## SiGe7 (P-4m2), +3% uniaxial strain along [001]
GFN1-xTB (tight binding) results
volume: 24.3 Å³/atom

## Fe1 Ni1 Pd1 (I4mm, no. 107)
HISS results
remark: doubtful: it relaxed to a cell whose proportions differ from the given one's by over 8%
density of states within about 0.2 eV of the Fermi level: 0.250 states/eV per atom
spin polarisation near the Fermi level: -25.21 %
largest spin moment on one atom: 3.525 μB
energy relative to the C2/m structure: 27.33 meV/atom

## Al1 Na1 Te2 (I-42d, no. 122)
PBEsol results
elastic constant C44: 10.86 GPa

## ordered CaAl1.5Ga2.5 (Amm2, no. 38), ε_biax = +1% in the (010) plane
PBEsol results
volume: 20.4 Å³/atom